crystal & system & theory & remark & quadrupole interaction constant C_Q of the ⁷¹Ga nucleus [MHz] \\
\hline
amorphous InGaZnO4 of low density (5.53 g/cm³) & Ga atom (bonded to 4 O at 1.79 to 1.90 Å), defect-free, quenched sample 3 & r2SCAN with semicore states & such values missed their lab check; a learned potential made the glass & -18.5 \\